{"compound": "In for Si in plane 2 (site 4, with 4 Si as neighbours) at a contact of amorphous Ti0.50Si0.50 on Si, sample 8", "method": "r²SCAN (VASP, relaxed)", "segregation energy relative to the bulk [eV]": -0.978, "change in electron Schottky barrier height [eV]": 0.224, "change in volume relative to the undoped structure [Å3]": 6.08}
{"compound": "As_Si at the a-Ti0.50Si0.50/Si interface (wide sample 1, layer 1, site 1, nearest neighbors: 2 Ti, 3 Si)", "method": "r²SCAN (VASP, relaxed)", "segregation energy relative to the bulk [eV]": -1.39, "change in electron Schottky barrier height [eV]": 0.0238, "change in volume relative to the undoped structure [Å3]": 1.36}
{"compound": "Sb substituting for Si in atomic layer 2 of the interface between amorphous Ti0.50Si0.50 and Si (site 1, coordinated by 1 Ti and 4 Si, sample 2)", "method": "r²SCAN (VASP, relaxed)", "segregation energy relative to the bulk [eV]": -0.553, "change in electron Schottky barrier height [eV]": -0.0491, "change in volume relative to the undoped structure [Å3]": 10.5}
{"compound": "sample 15 of the Si0.5Ge0.5/amorphous Ti0.50(Si,Ge)0.50 junction with As in place of Si at film site 1 (neighboring atoms: 3 Ge and 2 Si)", "method": "PET-MAD (a learned potential, unrelaxed)", "segregation energy relative to the bulk [eV]": -0.25}